Calculated properties

InPtLu (P-62m, #189); LAK (remark: doubtful: it includes the strain energy of another functional's geometry); formation energy -1.1 eV per atom